{"formula": "KNaHgTe₂", "sg": "I4̄m2", "case": "neutral Hg antisite on the Te site, 25-atom cell, μ_i = μ_i(pure element)", "xc": "SCAN+rVV10", "remark": "doubtful: it includes the strain energy of another functional's geometry", "ΔE_f [eV]": 0.93}
{"formula": "Au3Cu5Sn8", "sg": "P-3m1", "case": "neutral Cu-on-Au antisite (site 1 of 2), 48-atom cell, from the pure elements", "xc": "r²SCAN+SOC", "remark": "doubtful: it includes the strain energy of another functional's geometry", "ΔE_f [eV]": 0.51}
{"formula": "ScZr₂Au₆", "sg": "C2/m", "case": "neutral Zr antisite on the Au site (next to 5 Au, 1 Sc and 4 Zr), 27-atom cell, μ_i = μ_i(pure element)", "xc": "vdW-DF-C09", "remark": "doubtful: it includes the strain energy of another functional's geometry", "ΔE_f [eV]": 1.15}
{"formula": "K₂VBr₆", "sg": "Fm3̄m", "case": "neutral K vacancy, 36-atom cell, μ_i = μ_i(pure element)", "xc": "LDA", "remark": "doubtful: it includes the strain energy of another functional's geometry", "ΔE_f [eV]": 3.88}
{"formula": "MgHf₄InN₂", "sg": "P6̄m2", "case": "neutral N vacancy, 32-atom cell, μ_i = μ_i(pure element)", "xc": "r²SCAN+rVV10", "remark": "doubtful: it includes the strain energy of another functional's geometry", "ΔE_f [eV]": 4.74}
{"formula": "Ba₆PtS₅", "sg": "C2/m", "case": "neutral Ba vacancy (site 2 of 2), 36-atom cell, μ_i = μ_i(pure element)", "xc": "SOGGA", "remark": "doubtful: it includes the strain energy of another functional's geometry", "ΔE_f [eV]": 7.33}
{"formula": "CuGa₂Te₄", "sg": "P4̄2m", "case": "neutral Ga antisite on the Cu site, 28-atom cell, μ_i = μ_i(pure element)", "xc": "PET-MAD-S 1.6 (machine-learned potential)", "ΔE_f [eV]": -1.19}
{"formula": "SrAuZn₂Sn", "sg": "I4mm", "case": "neutral Au vacancy, 25-atom cell, μ_i = μ_i(pure element)", "xc": "SevenNet-0 (machine-learned potential)", "ΔE_f [eV]": 0.82}